Crystal & Symmetry & System & Theory & Remark & Formation enthalpy [eV] \\
\hline
RbK2LaI6 & R3 & neutral La-on-K antisite (site 1 of 2), 30-atom cell, from the pure elements & r2SCAN & - & 1.89 \\
orthorhombic MoPd$_{5}$ & No. 65 & Vac$_{\mathrm{Pd}}^{0}$ (site 2 of 3), supercell of 36 atoms, under molybdenum-rich conditions & HSE06 & doubtful: it includes the strain energy of another functional's geometry & 1.66 \\
rhombohedral In$_{6}$AlP$_{5}$Sb$_{2}$ & No. 160 & Vac$_{\mathrm{P}}^{0}$ (site 5 of 5), 42-atom simulation cell, with respect to the elemental phases & MACE-MPA-0 (machine-learned potential) & - & 1.74 \\
tetragonal In$_{2}$Al$_{5}$Sb$_{7}$ & No. 119 & Vac$_{\mathrm{In}}^{0}$, 28-atom simulation cell, with respect to the elemental phases & HSE06 & doubtful: it includes the strain energy of another functional's geometry & 3.28 \\
tetragonal MoPt$_{9}$Cu$_{2}$ & No. 123 & Pt$_{\mathrm{Cu}}^{0}$, 48-atom simulation cell, with respect to the elemental phases & SevenNet-0 (machine-learned potential) & - & 0.52 \\
cubic Sr$_{4}$TaTi$_{3}$O$_{12}$ & No. 229 & Vac$_{\mathrm{O}}^{0}$ (next to 2 Ti), 40-atom simulation cell, with respect to the elemental phases & SevenNet-0 (machine-learned potential) & - & 5.73 \\
hexagonal CdTe & - & Cd$_{\mathrm{Te}}^{0}$, supercell of 36 atoms, under tellurium-rich conditions & LDA & doubtful: it includes the strain energy of another functional's geometry & 3.70 \\
triclinic Cd$_{5}$Hg$_{2}$Se$_{7}$ & No. 1 & Hg$_{\mathrm{Cd}}^{0}$ (site 3 of 5), 28-atom simulation cell, with respect to the elemental phases & HSE06 & doubtful: it includes the strain energy of another functional's geometry & 0.91 \\
rhombohedral Ti$_{3}$Nb$_{3}$Ir$_{2}$ & No. 155 & Nb$_{\mathrm{Ir}}^{0}$, 32-atom simulation cell, with respect to the elemental phases & HSE06 & doubtful: it includes the strain energy of another functional's geometry & 3.15 \\
tetragonal Au$_{2}$AgIn$_{2}$Sn & No. 115 & Sn$_{\mathrm{Ag}}^{0}$, 24-atom simulation cell, with respect to the elemental phases & LDA & doubtful: it includes the strain energy of another functional's geometry & -0.92 \\
tetragonal Mg$_{2}$BiO$_{4}$ & No. 141 & Bi$_{\mathrm{Mg}}^{0}$, 28-atom simulation cell, with respect to the elemental phases & optPBE-vdW & doubtful: it includes the strain energy of another functional's geometry & 4.96 \\
orthorhombic Fe$_{2}$IrZn & No. 65 & Ir$_{\mathrm{Zn}}^{0}$, 32-atom simulation cell, with respect to the elemental phases & MACE-MPA-0 (machine-learned potential) & - & 0.13 \\
tetragonal YRh$_{2}$Sn & No. 123 & Rh$_{\mathrm{Y}}^{0}$, 32-atom simulation cell, with respect to the elemental phases & HSE06 & doubtful: it includes the strain energy of another functional's geometry & 2.80 \\
tetragonal CaMg$_{6}$VO$_{8}$ & No. 123 & Va$_{\mathrm{O}}^{0}$ (next to 1 Ca and 5 Mg), 32-atom simulation cell, with respect to the elemental phases & HSE06 & - & 6.77 \\
monoclinic In$_{3}$AlN$_{4}$ & No. 6 & Vac$_{\mathrm{In}}^{0}$ (site 6 of 6), 32-atom simulation cell, with respect to the elemental phases & PBEsol & - & 6.32 \\
Ge2Si13C & Cm & neutral Si vacancy (site 10 of 13), 32-atom cell, from the pure elements & r2SCAN & doubtful: it includes the strain energy of another functional's geometry & 3.08 \\
triclinic HfZr$_{2}$Pd$_{4}$As$_{4}$ & No. 1 & Pd$_{\mathrm{Zr}}^{0}$ (5-fold site), 33-atom simulation cell, with respect to the elemental phases & r2SCAN & - & 2.86 \\
monoclinic Ag$_{2}$Zn$_{3}$Al$_{2}$ & No. 12 & Zn$_{\mathrm{Ag}}^{0}$, 28-atom simulation cell, with respect to the elemental phases & MACE-MPA-0 (machine-learned potential) & - & 0.18 \\
tetragonal Y$_{3}$Pd$_{12}$Ag & No. 123 & Vac$_{\mathrm{Y}}^{0}$ (site 2 of 2), 32-atom simulation cell, with respect to the elemental phases & PBEsol & - & 5.42 \\
orthorhombic BaPtAl$_{2}$ & No. 63 & Al$_{\mathrm{Pt}}^{0}$, 32-atom simulation cell, with respect to the elemental phases & optB88-vdW & doubtful: it includes the strain energy of another functional's geometry & 2.11 \\
monoclinic Pb$_{3}$Zn$_{2}$S$_{5}$ & No. 8 & Vac$_{\mathrm{Pb}}^{0}$ (site 3 of 3), 30-atom simulation cell, with respect to the elemental phases & PBEsol & - & 2.24 \\
tetragonal Au$_{12}$AgZn$_{3}$ & No. 123 & Ag$_{\mathrm{i}}^{0}$, 32-atom simulation cell, with respect to the elemental phases & BEEF-vdW & doubtful: it includes the strain energy of another functional's geometry & 3.61 \\
trigonal La$_{6}$RhSn$_{2}$ & No. 157 & Rh$_{\mathrm{i}}^{0}$, 27-atom simulation cell, with respect to the elemental phases & PBEsol & - & -1.23 \\
hexagonal Lu$_{5}$Tl$_{3}$ & No. 193 & O$_{\mathrm{i}}^{0}$, supercell of 32 atoms, under thallium-rich conditions & MACE-MPA-0 (machine-learned potential) & - & -5.89 \\
tetragonal Ca$_{2}$HfPt$_{7}$P$_{3}$ & No. 119 & Ca$_{\mathrm{i}}^{0}$, 26-atom simulation cell, with respect to the elemental phases & PET-OMat-S (machine-learned potential) & - & 0.81 \\
orthorhombic MnPt$_{2}$Cu$_{5}$ & No. 55 & Pt$_{\mathrm{Mn}}^{0}$, 32-atom simulation cell, with respect to the elemental phases & r2SCAN & - & 0.77 \\
triclinic InGa$_{7}$As$_{2}$Sb$_{6}$ & No. 1 & Vac$_{\mathrm{Sb}}^{0}$ (site 1 of 6), 32-atom simulation cell, with respect to the elemental phases & r2SCAN+SOC & doubtful: it includes the strain energy of another functional's geometry & 3.08 \\
trigonal Hf$_{2}$CoCu$_{3}$Al$_{2}$ & No. 156 & Al$_{\mathrm{i}}^{0}$, 32-atom simulation cell, with respect to the elemental phases & PET-OMat-S (machine-learned potential) & - & 0.47 \\
tetragonal TiNb$_{2}$Sn & No. 131 & Sn$_{\mathrm{Nb}}^{0}$, 32-atom simulation cell, with respect to the elemental phases & r2SCAN & - & 0.25 \\
LaIr3Pt2 & P6/mmm & neutral La vacancy, 36-atom cell, from the pure elements & PBEsol & - & 6.79 \\
monoclinic Ta$_{4}$MoSe$_{10}$ & No. 8 & Vac$_{\mathrm{Ta}}^{0}$ (site 1 of 4), 45-atom simulation cell, with respect to the elemental phases & r2SCAN+D3(BJ) & - & 4.62 \\
orthorhombic Mg$_{3}$MnO$_{4}$ & No. 65 & Vac$_{\mathrm{Mn}}^{0}$, 32-atom simulation cell, with respect to the elemental phases & WC & doubtful: it includes the strain energy of another functional's geometry & 0.94 \\